Simulation summary

InO<sub>2</sub>Sc<sub>3</sub> (Pmmn, #59)
functional: Meep, on r2SCAN
wire-grid polarizer extinction ratio at 365 nm: 18.1 dB
wire-grid polarizer transmittance at 365 nm: 62 %

ScTaIr2Sb2 (I-42d)
functional: Meep, on r2SCAN with the gap of HSE06
wire-grid polarizer extinction ratio at 365 nm: 52.4 dB
wire-grid polarizer transmittance at 365 nm: 50 %

ordered GaSb<sub>0.75</sub>As<sub>0.25</sub> (I-42m, #121)
functional: Meep, on r2SCAN with the gap of HSE06
wire-grid polarizer extinction ratio at 365 nm: 33.3 dB
wire-grid polarizer transmittance at 365 nm: 61 %

AlGe<sub>3</sub>Mo<sub>3</sub>Si<sub>2</sub> (C2, #5)
functional: Meep, on r2SCAN
wire-grid polarizer extinction ratio at 365 nm: 59.3 dB
wire-grid polarizer transmittance at 365 nm: 58 %

P<sub>4</sub>TaV (Cm, #8)
functional: Meep, on r2SCAN
wire-grid polarizer extinction ratio at 365 nm: 58.6 dB
wire-grid polarizer transmittance at 365 nm: 57 %

Ba<sub>3</sub>CaPd<sub>3</sub>Si<sub>20</sub> (Pm-3n, #223)
functional: Meep, on r2SCAN
wire-grid polarizer extinction ratio at 365 nm: 40.8 dB
wire-grid polarizer transmittance at 365 nm: 63 %

Al<sub>3</sub>Ga<sub>3</sub>OsRu<sub>2</sub> (P4/nmm, #129)
functional: Meep, on r2SCAN
wire-grid polarizer extinction ratio at 365 nm: 64.3 dB
wire-grid polarizer transmittance at 365 nm: 57 %

Al<sub>8</sub>Bi<sub>4</sub>Re<sub>8</sub>SbSi<sub>15</sub>W<sub>4</sub> (I4/mmm, #139), gap: HSE06, wavelength: 365, period: 100, width: 30, height: 150
functional: Meep, on r2SCAN
wire-grid polarizer extinction ratio at 365 nm: 35.1 dB
wire-grid polarizer transmittance at 365 nm: 60 %

La2Al3Th2Si3O5 (R-3m)
functional: Meep, on r2SCAN
wire-grid polarizer extinction ratio at 365 nm: 29.8 dB
wire-grid polarizer transmittance at 365 nm: 65 %

TaW2Si6 (C222)
functional: Meep, on r2SCAN
wire-grid polarizer extinction ratio at 365 nm: 57.0 dB
wire-grid polarizer transmittance at 365 nm: 58 %

Si<sub>4</sub>TaW (P4/mmm, #123), gap: HSE06, wavelength: 365, period: 100, width: 30, height: 150
functional: an index that was given by hand
remark: with an index that was given by hand
wire-grid polarizer extinction ratio at 365 nm: 66.0 dB
wire-grid polarizer transmittance at 365 nm: 58 %
film refractive index at 365 nm: 3.97
extinction coefficient k of the film at 365 nm: 2.48

BeIr<sub>2</sub>Ti (Fm-3m, #225), gap: HSE06, wavelength: 365, period: 100, width: 30, height: 150
functional: an index that was given by hand
remark: with an index that was given by hand
wire-grid polarizer extinction ratio at 365 nm: 63.2 dB
wire-grid polarizer transmittance at 365 nm: 58 %
film refractive index at 365 nm: 3.95
extinction coefficient k of the film at 365 nm: 2.47

anti-K2NiF4-type Bi<sub>2</sub>Ca<sub>4</sub>O
functional: Meep, on r2SCAN with the gap of HSE06
wire-grid polarizer extinction ratio at 365 nm: 31.2 dB
wire-grid polarizer transmittance at 365 nm: 64 %

Ruddlesden–Popper O<sub>7</sub>Sr<sub>3</sub>V<sub>2</sub> (I4/mmm, #139)
functional: Meep, on r2SCAN+U with the gap of HSE06
wire-grid polarizer extinction ratio at 365 nm: 0.2 dB
wire-grid polarizer transmittance at 365 nm: 96 %

MgTaVRhIr2Sb3 (Cm)
functional: Meep, on r2SCAN with the gap of HSE06
wire-grid polarizer extinction ratio at 365 nm: 56.8 dB
wire-grid polarizer transmittance at 365 nm: 59 %

GeSi<sub>5</sub>TaW<sub>2</sub> (I4mm, #107)
functional: Meep, on r2SCAN
wire-grid polarizer extinction ratio at 365 nm: 67.3 dB
wire-grid polarizer transmittance at 365 nm: 58 %

Ag<sub>2</sub>Pb<sub>2</sub>SeTe<sub>2</sub> (R-3m, #166)
functional: Meep, on r2SCAN+rVV10 with the gap of HSE06
wire-grid polarizer extinction ratio at 365 nm: 37.9 dB
wire-grid polarizer transmittance at 365 nm: 66 %

Ru<sub>4</sub>Sc<sub>3</sub>Ti (Im-3m, #229), gap: HSE06, wavelength: 365, period: 100, width: 30, height: 150
functional: an index that was given by hand
remark: with an index that was given by hand
wire-grid polarizer extinction ratio at 365 nm: 49.4 dB
wire-grid polarizer transmittance at 365 nm: 60 %
film refractive index at 365 nm: 3.78
extinction coefficient k of the film at 365 nm: 2.36

IrSbTe (P2<sub>1</sub>3, #198), gap: HSE06, wavelength: 365, period: 100, width: 30, height: 150
functional: Meep, on r2SCAN with the gap of HSE06
wire-grid polarizer extinction ratio at 365 nm: 52.4 dB
wire-grid polarizer transmittance at 365 nm: 54 %

MgMoN2 (P63/mmc)
functional: Meep, on r2SCAN with the gap of HSE06
wire-grid polarizer extinction ratio at 365 nm: 22.2 dB
wire-grid polarizer transmittance at 365 nm: 66 %

RuGaAl (Fdd2)
functional: Meep, on r2SCAN with the gap of HSE06
wire-grid polarizer extinction ratio at 365 nm: 45.4 dB
wire-grid polarizer transmittance at 365 nm: 61 %

Nb<sub>2</sub>O<sub>3</sub>Ti (P4/mmm, #123)
functional: Meep, on r2SCAN+U
wire-grid polarizer extinction ratio at 365 nm: 21.3 dB
wire-grid polarizer transmittance at 365 nm: 64 %

O<sub>6</sub>Y<sub>3</sub>Zr (R-3, #148)
functional: Meep, on r2SCAN with the gap of HSE06
wire-grid polarizer extinction ratio at 365 nm: 0.6 dB
wire-grid polarizer transmittance at 365 nm: 94 %

ordered Na<sub>0.5</sub>Li<sub>1.5</sub>AgSb (P-4m2, #115), gap: own, wavelength: 365, period: 100, width: 30, height: 150
functional: Meep, on r2SCAN
wire-grid polarizer extinction ratio at 365 nm: 56.0 dB
wire-grid polarizer transmittance at 365 nm: 58 %